First-principles data

Formula; Symmetry; Case; Theory; Result
Au12 Cu2 K3; No. 65; -; r²SCAN; calculated E_gap 0.00 eV
Zr9In4C6; P63/mmc; -; r²SCAN; atomic volume 17.2 Å³/atom
O4 Ti1 V1; No. 11; -; r2SCAN+rVV10; bulk elastic modulus 185 GPa
O9 Te4; No. 148; -; HSE; "calculated minimum vertical gap between the valence and conduction bands 3.80 eV; calculated band-gap energy (incl. SOC) 3.60 eV"
Ni12 Ta3 Ti1; No. 42; -; r²SCAN; formation energy from the elements -0.35 eV/atom
Ta8N13; C2/m; -; r²SCAN; bulk elastic modulus 234 GPa
Au1 Bi1 O3; No. 62; -; the study of doping limits (r2SCAN+rVV10, against HSE06's band edges); "n-type doping limit (E_CBM − EF) 0.40 eV; p-type doping limit above the VBM -0.28 eV"
Cu35 Ge4 Ni1; No. 25; -; GGA-PBEsol; magnetic moment 0.00 μB per atom
Al16 Mg13; No. 217; (110) surface plane; r²SCAN; work function φ 3.84 eV
Ba3 Se1 Si4; No. 62; -; HSE; "calculated minimum vertical gap between the valence and conduction bands 1.90 eV; calculated band-gap energy (incl. SOC) 1.83 eV"
Cr1 N33 O15 Ti1 Zr30; No. 1; -; r²SCAN; bulk elastic modulus 201 GPa
Ca1 N8 Ti7; No. 225; -; r²SCAN; formation energy from the elements -1.81 eV/atom
Be16 Se19 Zn4; No. 82; -; HSE; "calculated minimum vertical gap between the valence and conduction bands 3.35 eV; calculated band-gap energy (incl. SOC) 3.06 eV"
B6 Mo3 Ni20; No. 12; (20-1) surface plane, NM calculation; r²SCAN; work function φ 4.92 eV
Bi1 C2 Ti3; No. 194; -; r2SCAN+rVV10; magnetic moment 0.00 μB per atom
As8 Cd3 Mg7 Zn2; No. 25; -; r²SCAN; magnetic moment 0.00 μB per atom